[HSE06] elemental silicon, Hf(i) center, charge +2, spin 1, about C3v symmetry, nucleus: Si with 4 Si at 2.34 to 2.45 Å and 1 Hf at 2.85 Å, 2.85 Å from the atom with the most spin, mean of 3 alike (remark: the ground state is unsure; the isotropic part lacks core polarization): ²⁹Si isotropic hf coupling (Axx + Ayy + Azz)/3 = -5.03 MHz, anisotropic ²⁹Si hyperfine constant b (A∥ = a + 2b) = -6.60 MHz